First-principles data

r2SCAN predicts that YRh₅Sn₂ (space group Immm) (remark: elastically unstable) has an elastic modulus c44 of 45.9 GPa, an elastic modulus c55 of -10.9 GPa and an elastic modulus c66 of 50.1 GPa.
r2SCAN predicts that TbAgSn (space group P6₃mc) has an elastic modulus c11 of 148 GPa, an elastic modulus c12 of 70.2 GPa, an elastic modulus c13 of 41.1 GPa, an elastic modulus c33 of 120 GPa and an elastic modulus c44 of 53.7 GPa.
r2SCAN predicts that Co₂Pt₉Zn (space group P4/mmm) has an elastic modulus c11 of 329 GPa, an elastic modulus c12 of 196 GPa, an elastic modulus c13 of 198 GPa, an elastic modulus c33 of 329 GPa, an elastic modulus c44 of 108 GPa and an elastic modulus c66 of 112 GPa.
r²SCAN+rVV10 gives AsP3 (space group Pm) an elastic modulus c11 of 53.8 GPa, an elastic modulus c12 of 41.4 GPa, an elastic modulus c13 of 1.8 GPa, an elastic modulus c22 of 187 GPa, an elastic modulus c23 of 2.6 GPa and an elastic modulus c33 of 45.1 GPa.
r2SCAN gives CaMgPtGa (space group C2/m) an elastic modulus c11 of 79.8 GPa, an elastic modulus c12 of 46.2 GPa, an elastic modulus c13 of 29.0 GPa, an elastic modulus c22 of 98.0 GPa, an elastic modulus c23 of 67.6 GPa and an elastic modulus c33 of 91.7 GPa.
r²SCAN+U predicts that ahlfeldite (NiSeO₃·2H₂O) has an elastic modulus c46 of -6.4 GPa.
r²SCAN+rVV10 gives MnV₂S₆ (space group C2/m) an elastic modulus c46 of 23.7 GPa.
r2SCAN predicts that Sr₂Rh₃IrGe₄ (space group P-4m2) has an elastic modulus c11 of 206 GPa, an elastic modulus c12 of 78.7 GPa, an elastic modulus c13 of 55.6 GPa, an elastic modulus c33 of 105 GPa, an elastic modulus c44 of 64.6 GPa and an elastic modulus c66 of 90.8 GPa.
r2SCAN predicts that RhSi₄As₄ (space group P1) has an elastic modulus c24 of 8.2 GPa, an elastic modulus c25 of 4.8 GPa, an elastic modulus c26 of 9.9 GPa, an elastic modulus c34 of 2.0 GPa, an elastic modulus c35 of -1.9 GPa and an elastic modulus c36 of -6.9 GPa.
r2SCAN gives Hf2RhGa3 (space group P63/mmc) an elastic modulus c11 of 222 GPa, an elastic modulus c12 of 144 GPa, an elastic modulus c13 of 78.9 GPa, an elastic modulus c33 of 252 GPa and an elastic modulus c44 of 80.4 GPa.
r²SCAN+rVV10 gives C₂₆H₈F₂N₄S₄ (space group P-1) an elastic modulus c44 of 15.2 GPa, an elastic modulus c55 of 12.0 GPa, an elastic modulus c66 of 9.8 GPa, an elastic modulus c14 of -1.3 GPa, an elastic modulus c15 of -1.3 GPa and an elastic modulus c16 of -7.6 GPa.
r2SCAN predicts that BaCoRhAs2 (space group I-4m2) has an elastic modulus c11 of 137 GPa, an elastic modulus c12 of 27.7 GPa, an elastic modulus c13 of 55.4 GPa, an elastic modulus c33 of 96.1 GPa, an elastic modulus c44 of 36.0 GPa and an elastic modulus c66 of 36.1 GPa.